DFT results

1. YSc15Ge16O56 (space group R-3m): r2SCAN meta-GGA mean atomic volume 10.1 Å^3/atom
2. Pu2Ni2Sn (space group P4/mbm): r2SCAN+rVV10 mass per unit volume 12.36 g cm⁻³, E_hull (compound itself excluded from the hull) 37 meV atom⁻¹, cohesive energy per atom 4.53 eV per atom, DOS at EF 1.34 per eV per atom
3. Ba5Al5Sn (space group P-6m2): r2SCAN meta-GGA formation energy -0.44 eV per atom
4. Br3Cl3GdK3 (space group #146): r2SCAN+rVV10 shear modulus G 5 GPa, E-modulus 14 GPa
5. GaPSZn (space group #156): DD-r2SCANH with spin-orbit coupling smallest vertical gap relative to the band gap Eg, both from DD-r2SCANH 0.00 eV
6. spinel nickel orthogermanate: r2SCAN+U+rVV10 mass per unit volume 6.08 g cm⁻³, E_hull (compound itself excluded from the hull) -43 meV atom⁻¹
7. AgInSe3Zn (space group #8): r2SCAN+rVV10 mass per unit volume 5.64 g cm⁻³, E_hull (compound itself excluded from the hull) 18 meV atom⁻¹, cohesive energy per atom 3.19 eV per atom
8. B2HfO6Sr (space group #148): a fit to the RPA's screening (on r2SCAN's bands) screening wavenumber 1.43 Å⁻¹
9. 1T-silicon ditelluride: r2SCAN+rVV10 formation energy 0.04 eV per atom
10. GaAl4Sb5 (space group Imm2): r2SCAN+rVV10 formation energy -0.23 eV per atom
11. FeRu2Sn (space group #225): r2SCAN meta-GGA lowest antisite pair formation energy 1.09 eV
12. Ca6TiO8 (space group Fm-3m), (100) surface: r2SCAN meta-GGA (remark: from the mean of two faces 0.4 eV apart) CBM depth below vacuum (semi-local functional) 0.87 eV, semi-local DFT ionization potential (IP) 4.90 eV
13. In4SbTe3 (space group I4/mmm): r2SCAN+rVV10 mass per unit volume 6.89 g cm⁻³, E_hull (compound itself excluded from the hull) 42 meV atom⁻¹, cohesive energy per atom 2.95 eV per atom, DOS at EF 0.33 per eV per atom
14. barium hexafluorophosphate (Ba(PF6)2) (space group #115): r2SCAN+rVV10 mass per unit volume 3.21 g cm⁻³, E_hull (compound itself excluded from the hull) 17 meV atom⁻¹, cohesive energy per atom 4.49 eV per atom
15. As4CdSn2Zn (space group #82): HSE06+D3 computed minimum direct band gap 0.66 eV, computed Eg (with SOC) 0.54 eV, mass per unit volume 5.76 g cm⁻³, E_hull (compound itself excluded from the hull) 5 meV atom⁻¹
16. NaPZn (space group #129): r2SCAN meta-GGA net magnetization 0.00 μB/atom
17. C4ScTa4 (space group #87): r2SCAN meta-GGA mass per unit volume 12.03 g cm⁻³, E_hull (compound itself excluded from the hull) 0 meV atom⁻¹, cohesive energy per atom 8.15 eV per atom, DOS at EF 0.18 per eV per atom
18. (100)-oriented Ag8Ga7O16Y surface (space group #1): r2SCAN meta-GGA γ_surf 0.97 J/m²
19. diantimony triselenide (Sb2Se3) (space group #14): the study of doping limits (r2SCAN+rVV10, against HSE06's band edges) n-type Fermi-level pinning position below the conduction band edge 0.107 eV, E_pin(p-type) − E_VBM 0.26 eV
20. B3CdKO6 (space group #15): r2SCAN meta-GGA net magnetization 0.00 μB/atom
21. CaGa2O7Sb2 (space group #155): HSE06 hybrid DFT n-type Fermi surface complexity factor Nv*K* from HSE06 7.3, minimum eigenvalue of the electron effective mass tensor at the HSE06 level 0.60 m_0, min[E_CB2(k) − E_CB1(k)] for k near the CBM (HSE06) 1.23 eV, assured HSE06 conduction-band complexity factor 7.3, assured DOS mass md* for electrons from HSE06 3.40 m_0, min[E_CB2(k) − E_CB1(k)] for k near the CBM (HSE06, up to 5 eV) 1.23 eV
22. V2WO6 (space group P42/mnm), double counting: following, kelvin: 900: r2SCAN+DMFT at 900 K, paramagnetic largest persistent on-site moment along one axis in the paramagnetic DMFT solution 1.90 μ_B
23. (10-11)-oriented OSn3Zr5 surface (space group #193): DFT (PBEsol) γ_surf 1.66 J/m²
24. O4ScV2 (space group #141): r2SCAN, with faces that a learned potential relaxed and DFT didn't energy of formation of a 5 nm nanocrystal based on surface slabs optimised with an ML potential instead of DFT -2.820 eV per atom
25. O6Pb4Ti (space group #9), titanium-site manganese (Mn_Ti): the study of a defect (r2SCAN, along one configuration coordinate) full width at half maximum of the defect emission at room temperature 0.72 eV, defect electron-phonon coupling strength (Huang-Rhys S) 22.8
26. (221)-oriented GeSiV6 surface (space group #200): DFT (PBEsol) work function φ 4.09 eV
27. perovskite potassium trifluoromagnesate (space group #221): HSE06 hybrid DFT formation energy -3.42 eV per atom
28. Au7Pd5 (space group #12): RPBE (remark: on (001)) RPBE electric double-layer capacitance 13.6 μF/cm², E_pzc from RPBE 0.43 V
29. F48NbSe7 (space group #148): r2SCAN meta-GGA mass per unit volume 3.21 g cm⁻³, E_hull (compound itself excluded from the hull) 27 meV atom⁻¹, cohesive energy per atom 3.06 eV per atom
30. Ag4Ga (space group #87): r2SCAN+rVV10 B0 108 GPa
31. BaO6PbSi2 (space group #4): r2SCAN meta-GGA shear modulus G 31 GPa, E-modulus 74 GPa
32. Mg7HgZn56O64 (space group Cm): r2SCAN meta-GGA mean atomic volume 11.9 Å^3/atom